First-principles data

Calculations on a titanium substitutional on zirconium (Ti_Zr) in Nb3ZrC2N2 (space group P4/mmm, no. 123) (sublattice concentration 1/4) with DFT-PBEsol yield a substitution energy of 0.05 eV.

Calculations on ordered Mg0.5Cd0.5Se0.25Te0.75 (space group Amm2, no. 38) with DFT (r2SCAN) (remark: doubtful) yield a volume of 32.6 Å³ per atom.

Calculations on a tellurium substitutional on indium (Te_In) in h-InYO3 (sublattice concentration 1/6) with r2SCAN+rVV10 yield a substitution energy of 3.91 eV.

With DFT (r2SCAN), we obtain for Sr2Ba2S3O (space group I4/mmm, no. 139) a volume of 28.1 Å³ per atom.

With hybrid DFT (HSE06), we obtain for the neutral phosphorus vacancy (V_P) (site 4 of 4) in In6P4AsSb (space group C2, no. 5) (periodic cell with 36 atoms) (remark: doubtful) a net spin moment of the cell of 1 μB.

With rev-vdW-DF2, we obtain for ordered PtSe0.5S1.5 (space group P-3m1, no. 164) a volume of 18.9 Å³ per atom.

Calculations on Co7ZnPt (space group Imm2, no. 44) with DFT-PBEsol (remark: doubtful) yield an energy of mixing from PtZn8 and PtCo8 in the I4/mmm structure of 3.366 meV/atom.

With DFT (LDA), we obtain for a sheet of In3SeF7 a computed widest gap near the Fermi level of 2.859 eV and a computed gap between filled and empty levels of 2.859 eV.

Calculations on the (11-20) facet of ordered CaCuP0.5As0.5 (space group P-6m2, no. 187) (d_slab = 8.1 Å) with DFT (r2SCAN) yield a mean distance to the nearest neighbour of 2.475 Å, a distance between the film's outermost nuclei of 6.406 Å and a shortest distance between two atoms of 2.231 Å.

With OFR2, we obtain for Ni4Ir3 (space group I4/mmm, no. 139) a density of states within about 0.4 eV of the Fermi level of 1.517 states/eV per atom.

With hybrid DFT (HSE06), we obtain for the (11-20) facet of ordered In0.25Ga0.75As0.25Sb0.75 (space group R3m, no. 160) (d_slab = 6.5 Å) an electron affinity of 4.41 eV.

With DFT (r2SCAN), we obtain for a neutral oxygen interstitial defect (O_i) in AlGa5N6 (space group Pm, no. 6) (periodic cell with 24 atoms) a largest shift of a host atom of 0.612 Å.

Calculations on the neutral sulfur vacancy (V_S) (site 1 of 4) in PtSn3S6Te2 (space group Cm, no. 8) (periodic cell with 24 atoms) with BEEF-vdW yield a computed gap between filled and empty levels of 0.080 eV.

Calculations on the (001) surface of BaCuAs (space group P213) (6.6 Å film) with AM05 (remark: doubtful: it includes the strain energy of another functional's geometry) yield a surface energy of 0.73 J/m².

With r2SCAN+rVV10, we obtain for a lead substitutional on aluminum (Pb_Al) in AlVAc2O6 (space group Fm-3m, no. 225) (sublattice concentration 1/4) a net spin moment of the cell of 9 μB and a largest spin moment on one atom of 1.959 μB.

Calculations on the (001) surface of Y2Ta2C3 (space group C2/m) (16.3 Å film) with HSE12s yield a density of states within about 0.2 eV of the Fermi level of 0.368 states/eV per atom.